Calculations on one CO2 molecule in a-SiCN:H with 39 at.% H (modeled as Si36N22C28H54) (at the bottleneck window of one cell, a ring made up of 12 Si, 5 C and 7 N, centered 1.79 Å from the nearest atom of the guest-free glass, shortest contact r(O···H) = 1.99 Å) with r²SCAN+rVV10 (remark: the glass is a bond-switching model; for the intact gas, which may also react with the glass) yield a jump distance of 4.4 Å, a largest shift in position of a glass atom from before to after the hop of 0.8 Å, an activation energy for that single hop out of the shallower well (coarser computational settings) of 0.18 eV and a single-jump E_a from the more stable side (coarser settings) of 1.46 eV. With r²SCAN+rVV10, we obtain for one Ar atom in amorphous HfO2 (at one cell's bottleneck, in a ring of 5 Hf and 5 O atoms, centred 1.59 Å from the nearest atom of the undisturbed glass, closest contact Ar to O 2.48 Å) (remark: a learned potential made the glass; bonds of the glass change; a lower path may be missing) a jump distance of 2.1 Å, a largest shift in position of a glass atom from before to after the hop of 2.4 Å, an activation energy for that single hop out of the shallower well (coarser computational settings) of 1.10 eV and a single-jump E_a from the more stable side (coarser settings) of 1.92 eV. Calculations on one H2 molecule in a-MgSiO3 (single-cell bottleneck in a ring containing 3 magnesium, 3 silicon and 6 oxygen atoms, center-to-nearest-atom distance 1.1 Å in the pristine glass, closest approach 1.69 Å between H and O) with r²SCAN+rVV10 (remark: a learned potential made the glass; bonds of the glass change) yield a jump distance of 3.0 Å, a largest shift in position of a glass atom from before to after the hop of 0.9 Å, an activation energy for that single hop out of the shallower well (coarser computational settings) of 0.01 eV and a single-jump E_a from the more stable side (coarser settings) of 0.76 eV. Calculations on one Xe atom in BPSG with an atomic ratio B:P:Si = 3:2:14 (modeled as Si28B6P4O75) (one amorphous cell, at the diffusion path's bottleneck, nearest atom 1.57 Å from its center in the gas-free matrix, minimum penetrant–matrix distance Xe–O 2.83 Å) with r²SCAN+rVV10 (remark: the glass is a bond-switching model; a lower path may be missing) yield a jump distance of 7.5 Å, a largest shift in position of a glass atom from before to after the hop of 0.5 Å, an activation energy for that single hop out of the shallower well (coarser computational settings) of 2.16 eV and a single-jump E_a from the more stable side (coarser settings) of 2.43 eV. With r²SCAN+rVV10, we obtain for one N2 molecule in amorphous SiO2 with one OH group to six Si (modelled as Si36O75H6) (at one cell's bottleneck, in a ring of 7 Si and 7 O atoms, centred 2.06 Å from the nearest atom of the undisturbed glass, closest contact N to H 2.26 Å) (remark: the glass is a bond-switching model) a jump distance of 6.3 Å, a largest shift in position of a glass atom from before to after the hop of 0.4 Å, an activation energy for that single hop out of the shallower well (coarser computational settings) of 1.24 eV and a single-jump E_a from the more stable side (coarser settings) of 1.74 eV. Calculations on one H2 molecule in a-Si3N4 (at one cell's limiting aperture, a ring window of 5 Si and 5 N atoms, centered 1.87 Å from the closest atom of the undeformed glass, nearest contact H–N 1.94 Å) with r²SCAN+rVV10 (remark: a learned potential made the glass; for the intact gas, which may also react with the glass) yield a jump distance of 3.4 Å, a largest shift in position of a glass atom from before to after the hop of 0.1 Å, an activation energy for that single hop out of the shallower well (coarser computational settings) of 0.82 eV and a single-jump E_a from the more stable side (coarser settings) of 1.58 eV. With r²SCAN+rVV10, we obtain for one He atom in amorphous sp²-bonded BN (at one cell's bottleneck, in a ring of 7 B and 7 N atoms, centred 1.7 Å from the nearest atom of the undisturbed glass, closest contact He to N 2.19 Å) (remark: the glass is a bond-switching model) a jump distance of 5.1 Å, a largest shift in position of a glass atom from before to after the hop of 0.1 Å, an activation energy for that single hop out of the shallower well (coarser computational settings) of 0.54 eV and a single-jump E_a from the more stable side (coarser settings) of 1.06 eV. Calculations on one HF molecule in a-SiO2 (at one cell's limiting aperture, a ring window of 10 Si and 10 O atoms, centered 2.52 Å from the closest atom of the undeformed glass, nearest contact H–O 2.42 Å) with r²SCAN+rVV10 (remark: a learned potential made the glass; a lower path may be missing) yield a jump distance of 1.9 Å, a largest shift in position of a glass atom from before to after the hop of 0.1 Å, an activation energy for that single hop out of the shallower well (coarser computational settings) of 0.11 eV and a single-jump E_a from the more stable side (coarser settings) of 0.18 eV. With r²SCAN+rVV10, we obtain for one Kr atom in hydrogenated amorphous silicon nitride (SiN:H) with 20% H (modelled as Si44N62H26) (at one cell's bottleneck, in a ring of 9 Si and 9 N atoms, centred 1.71 Å from the nearest atom of the undisturbed glass, closest contact Kr to H 2.30 Å) (remark: the glass is a bond-switching model) a jump distance of 5.2 Å, a largest shift in position of a glass atom from before to after the hop of 1.1 Å, an activation energy for that single hop out of the shallower well (coarser computational settings) of 0.72 eV and a single-jump E_a from the more stable side (coarser settings) of 2.59 eV. With r²SCAN+rVV10, we obtain for one N2 molecule in a-SiCN:H with 21 at.% H (modeled as Si46N32C26H28) (at the bottleneck of one cell, ring of 8 Si, 4 C and 4 N atoms, centered 1.53 Å from the nearest atom of the unperturbed glass, shortest contact N–H 1.92 Å) (remark: the glass is a bond-switching model; for the intact gas, which may also react with the glass) a jump distance of 5.2 Å, a largest shift in position of a glass atom from before to after the hop of 0.7 Å, an activation energy for that single hop out of the shallower well (coarser computational settings) of 0.14 eV and a single-jump E_a from the more stable side (coarser settings) of 1.92 eV. Calculations on one triplet O2 molecule in P-doped silica glass (PSG, atomic P/Si = 1/8, Si32P4O74 supercell) (at the bottleneck of one cell, ring of 9 Si, 1 P and 10 O atoms, centered 2.06 Å from the nearest atom of the unperturbed glass, shortest contact O–O 2.51 Å) with r²SCAN+rVV10 (remark: the glass is a bond-switching model; the search can miss sites where the gas takes an electron or reacts) yield a jump distance of 6.9 Å, a largest shift in position of a glass atom from before to after the hop of 0.2 Å, an activation energy for that single hop out of the shallower well (coarser computational settings) of 0.66 eV and a single-jump E_a from the more stable side (coarser settings) of 0.83 eV. With r²SCAN+rVV10, we obtain for one CO molecule in amorphous Si4O5N2 (at one cell's bottleneck, in a ring of 7 Si, 3 N and 4 O atoms, centred 2.12 Å from the nearest atom of the undisturbed glass, closest contact C to O 2.42 Å) (remark: a learned potential made the glass; for the intact gas, which may also react with the glass) a jump distance of 7.1 Å, a largest shift in position of a glass atom from before to after the hop of 0.1 Å, an activation energy for that single hop out of the shallower well (coarser computational settings) of 1.50 eV and a single-jump E_a from the more stable side (coarser settings) of 2.14 eV. With r²SCAN+rVV10, we obtain for one H2 molecule in a-TiSi2O6 (single-cell bottleneck in a ring containing 3 titanium, 4 silicon and 7 oxygen atoms, center-to-nearest-atom distance 2.05 Å in the pristine glass, closest approach 2.15 Å between H and O) (remark: a learned potential made the glass) a jump distance of 5.0 Å, a largest shift in position of a glass atom from before to after the hop of 0.1 Å, an activation energy for that single hop out of the shallower well (coarser computational settings) of 0.47 eV and a single-jump E_a from the more stable side (coarser settings) of 0.48 eV. Calculations on one CO2 molecule in OSG network (SiCOH) of composition Si32C16O48H32 whose bridging units are 25% CH2 (at one cell's bottleneck, in a ring of 8 Si, 2 C and 6 O atoms, centred 2.06 Å from the nearest atom of the undisturbed glass, closest contact C to H 2.25 Å) with r²SCAN+rVV10 (remark: the glass is a bond-switching model) yield a jump distance of 3.9 Å, a largest shift in position of a glass atom from before to after the hop of 0.4 Å, an activation energy for that single hop out of the shallower well (coarser computational settings) of 0.21 eV and a single-jump E_a from the more stable side (coarser settings) of 0.88 eV. With r²SCAN+rVV10, we obtain for one HF molecule in methylated silica glass (SiCOH) with three Si atoms per methyl group (simulation cell Si30C10O55H30) (one amorphous cell, at the diffusion path's bottleneck, nearest atom 1.54 Å from its center in the gas-free matrix, minimum penetrant–matrix distance H–O 2.21 Å) (remark: the glass is a bond-switching model) a jump distance of 4.1 Å, a largest shift in position of a glass atom from before to after the hop of 0.3 Å, an activation energy for that single hop out of the shallower well (coarser computational settings) of 0.19 eV and a single-jump E_a from the more stable side (coarser settings) of 0.33 eV. Calculations on one triplet O2 molecule in amorphous silicon oxycarbide with 9% C and no H (modelled as Si42C10O64) (at one cell's bottleneck, in a ring of 10 Si, 1 C and 9 O atoms, centred 2.35 Å from the nearest atom of the undisturbed glass, closest contact O to O 2.49 Å) with r²SCAN+rVV10 (remark: the glass is a bond-switching model; the search can miss sites where the gas takes an electron or reacts) yield a jump distance of 5.6 Å, a largest shift in position of a glass atom from before to after the hop of 0.1 Å, an activation energy for that single hop out of the shallower well (coarser computational settings) of 0.59 eV and a single-jump E_a from the more stable side (coarser settings) of 0.62 eV. With r²SCAN+rVV10, we obtain for one Ar atom in porous organosilicate glass (SiCOH) with two methyl groups to three Si (modelled as Si27C18O45H54) (at one cell's bottleneck, centred 3.16 Å from the nearest atom of the undisturbed glass, closest contact Ar to H 3.19 Å) (remark: the glass is a bond-switching model; the top is approximate, as no saddle converged) a jump distance of 2.2 Å, a largest shift in position of a glass atom from before to after the hop of 0.1 Å, an activation energy for that single hop out of the shallower well (coarser computational settings) of 0.00 eV and a single-jump E_a from the more stable side (coarser settings) of 0.01 eV. With r²SCAN+rVV10, we obtain for one Ar atom in a-SiO_x with x = 1.75 (simulation cell: Si40O70) (at one cell's limiting aperture, a ring window of 7 Si and 6 O atoms, centered 2.17 Å from the closest atom of the undeformed glass, nearest contact Ar–O 2.62 Å) (remark: the glass is a bond-switching model) a jump distance of 6.3 Å, a largest shift in position of a glass atom from before to after the hop of 0.1 Å, an activation energy for that single hop out of the shallower well (coarser computational settings) of 1.53 eV and a single-jump E_a from the more stable side (coarser settings) of 1.71 eV. Calculations on one N2 molecule in amorphous Ta2O5 (at one cell's bottleneck, in a ring of 5 Ta and 5 O atoms, centred 1.58 Å from the nearest atom of the undisturbed glass, closest contact N to O 2.21 Å) with r²SCAN+rVV10 (remark: a learned potential made the glass; bonds of the glass change) yield a jump distance of 3.3 Å, a largest shift in position of a glass atom from before to after the hop of 0.6 Å, an activation energy for that single hop out of the shallower well (coarser computational settings) of 0.09 eV and a single-jump E_a from the more stable side (coarser settings) of 2.86 eV. Calculations on one Ne atom in a-Al2O3 (at one cell's limiting aperture, a ring window of 5 Al and 5 O atoms, centered 1.81 Å from the closest atom of the undeformed glass, nearest contact Ne–O 2.13 Å) with r²SCAN+rVV10 (remark: a learned potential made the glass; bonds of the glass change) yield a jump distance of 5.3 Å, a largest shift in position of a glass atom from before to after the hop of 0.2 Å, an activation energy for that single hop out of the shallower well (coarser computational settings) of 1.99 eV and a single-jump E_a from the more stable side (coarser settings) of 2.16 eV. With r²SCAN+rVV10, we obtain for one triplet O2 molecule in a-SiBCN (8 at.% H, Si28B24N54C8H10 supercell) (site: bottleneck of one cell, ring atoms: 5 Si, 4 B, 1 C, 8 N, center to nearest atom of undisturbed glass: 1.67 Å, closest contact: O–H 1.85 Å) (remark: the glass is a bond-switching model; the search can miss sites where the gas takes an electron or reacts; for the intact gas, which may also react with the glass; another electronic state may be lower) a jump distance of 6.8 Å, a largest shift in position of a glass atom from before to after the hop of 0.1 Å, an activation energy for that single hop out of the shallower well (coarser computational settings) of 0.62 eV and a single-jump E_a from the more stable side (coarser settings) of 0.68 eV. With r²SCAN+rVV10, we obtain for one H2O molecule in hydrogenated amorphous silicon carbide (a-SiC:H, 42 at.% H, Si40C44H60 cell) (bottleneck geometry for a single cell: centre to nearest atom of the empty glass 1.4 Å, shortest guest–glass separation H···H 1.45 Å) (remark: the glass is a bond-switching model) a jump distance of 3.4 Å, a largest shift in position of a glass atom from before to after the hop of 1.9 Å, an activation energy for that single hop out of the shallower well (coarser computational settings) of 0.11 eV and a single-jump E_a from the more stable side (coarser settings) of 0.82 eV. Calculations on one Kr atom in a-SiOCN (11 at.% H, Si40O40N18C10H14 supercell) (single-cell bottleneck in a ring containing 7 silicon, 2 nitrogen and 5 oxygen atoms, center-to-nearest-atom distance 1.83 Å in the pristine glass, closest approach 2.57 Å between Kr and O) with r²SCAN+rVV10 (remark: the glass is a bond-switching model) yield a jump distance of 8.2 Å, a largest shift in position of a glass atom from before to after the hop of 0.1 Å, an activation energy for that single hop out of the shallower well (coarser computational settings) of 3.80 eV and a single-jump E_a from the more stable side (coarser settings) of 3.80 eV. Calculations on one Ar atom in organosilica glass (SiCOH) with equimolar CH3 and Si (model composition Si22C22O33H66) (one amorphous cell, at the diffusion path's bottleneck, nearest atom 2.17 Å from its center in the gas-free matrix, minimum penetrant–matrix distance Ar–H 2.64 Å) with r²SCAN+rVV10 (remark: the glass is a bond-switching model) yield a jump distance of 4.7 Å, a largest shift in position of a glass atom from before to after the hop of 2.2 Å, an activation energy for that single hop out of the shallower well (coarser computational settings) of 0.20 eV and a single-jump E_a from the more stable side (coarser settings) of 0.48 eV.